First-principles data

TaWS4, sheet, +0.75% uniaxial strain in its plane, at right angles to a shortest lattice vector
functional: DFT (PBE)
electronic density of states near the Fermi level (within about 0.2 eV): 0.403 states/eV per atom

Fe7CoNi6 (P4/mmm)
functional: DFT (PBEsol)
net magnetization: 1.59 μB/atom

CrFe₄B₂Si (I4/mcm), at 5 GPa
functional: DFT (PBEsol)
cell volume per atom: 9.3 Å3/atom

InSc5N6 (Cm), on the lattice of InGa5N6
functional: WC
remark: doubtful: a control may not isolate what it is meant to, or may not be quite as described
calculated E_g (direct): 0.296 eV

NiCoB2 (Pmn21)
functional: MACE-MPA-0 (machine-learned potential)
lowest zone-center optical phonon frequency (negative if imaginary): 161.5 cm⁻¹

HfSn₃S₇Se (Pm)
functional: PBE+D3(BJ)
formation energy per atom: -0.75 eV per atom

SnGe₃Se₄ (Pm)
functional: GW (G₀W₀@PBE)
calculated E_g (direct): 1.095 eV

TiGe (F4̄3m), on the lattice of SnGe
functional: AM05
remark: without LO-TO splitting
highest optical phonon frequency at Γ: 192 cm⁻¹

GeSi₂O₆ (C2), +4.5% shear strain between [100] and [010]
functional: GLLB-SC
CBM effective mass: 0.60 m₀

CoAuNi₂Si₄ (Pm), -1% biaxial strain in the (001) plane
functional: PET-OMAD-S (machine-learned potential)
cell volume per atom: 12.7 Å3/atom

MoPtSe4 (P2/m)
functional: DFT-LDA
electronic density of states near the Fermi level (within about 0.2 eV): 0.642 states/eV per atom

pyrochlore silver tantalate, +2.4% biaxial strain in the (110) plane, other dimensions held
functional: MACE-MPA-0 (machine-learned potential)
strain energy: 15.26 meV atom⁻¹
average in-plane stress (σ_xx + σ_yy)/2 (tensile > 0): 6.603 GPa